Calculated properties

Within r2SCAN, Rb3Cu2HgF9 [P-3m1] is found to have a closest Cu–F contact distance of 2.00 angstrom, a closest Hg–F contact distance of 2.29 angstrom and a closest Rb–F contact distance of 2.93 angstrom. LaCoNiP2 [I-4m2] was studied in r2SCAN, where its closest Co–P contact distance equals 2.24 angstrom, its closest Ni–P contact distance equals 2.24 angstrom and its closest La–P contact distance equals 3.14 angstrom. RaEuHfZrO6 [F-43m] was studied in r2SCAN, where its closest Hf–O contact distance equals 2.08 angstrom, its closest Zr–O contact distance equals 2.10 angstrom, its closest Eu–O contact distance equals 2.96 angstrom and its closest Ra–O contact distance equals 2.96 angstrom. Within r2SCAN, La5Zn2Ga [I4/mcm] is found to have a closest Zn–Zn contact distance of 2.55 angstrom, a closest La–Zn contact distance of 3.15 angstrom and a closest La–Ga contact distance of 3.27 angstrom. Sc10Sb3Te3 [P-62m] was studied in r2SCAN, where its closest Sc–Te contact distance equals 2.86 angstrom, its closest Sc–Sb contact distance equals 2.87 angstrom and its closest Sc–Sc contact distance equals 2.90 angstrom. CaIrF6 [C2/m] was studied in r2SCAN, where its closest Ir–F contact distance equals 1.92 angstrom and its closest Ca–F contact distance equals 2.22 angstrom. Fe4Co [Fmmm] was studied in r2SCAN, where its closest Fe–Co contact distance equals 2.44 angstrom and its closest Fe–Fe contact distance equals 2.47 angstrom. SrAu4 [C2/m] was studied in r2SCAN, where its closest Au–Au contact distance equals 2.71 angstrom and its closest Sr–Au contact distance equals 3.23 angstrom.